According to DFT-PBE, SmAlO3 (space group Pnma) has a modulus of rigidity (G) of 110 GPa and a Young modulus of 273 GPa. Experiment gives it a shear modulus of 123 GPa (perovskite, isotropic aggregate).
According to DFT-r2SCAN, MnAlSi (space group P4/nmm) has a modulus of rigidity (G) of 158 GPa and a Young modulus of 369 GPa.